Mo8BS16Br3 [R3] by r2SCAN+rVV10 -> magnetic moment 0.00 μB per atom
In2BiSe4 [Imma] by Eliashberg theory (on r2SCAN's linear response, with PBEsol's spin-orbit correction) -> coherence length without defects in r2SCAN, with any correction for spin-orbit coupling 60 nm, product of λ and the phonons' mean square energy in r2SCAN, with any correction for spin-orbit coupling 111 meV², logarithmic mean energy of the phonons that couple in r2SCAN, with any correction for spin-orbit coupling 6.7 meV
GeO2 [Pbcn] by r²SCAN -> density 6.29 g/cm³, cohesive energy 4.98 eV/atom; vs expt.: GeO2 (phase not stated): density 4.228 g/cm³ (298 K), cohesive energy 5.01 eV per atom (heats of formation)
Au2MgSc [P4/mmm] by r²SCAN -> volume 18.5 Å³ per atom
Al2Ga3Y3O12 [Ia-3d] by r²SCAN -> density 5.34 g/cm³, energy above competing phases -7 meV/atom, cohesive energy 6.24 eV/atom
Sr21La6O26 [I4/mmm], (110) surface by r²SCAN -> surface energy 0.49 J/m²
Zr2BS [R-3m] by r²SCAN -> volume 16.5 Å³ per atom
NbCsO2F2 [Pc] by r²SCAN -> static dielectric constant 15.8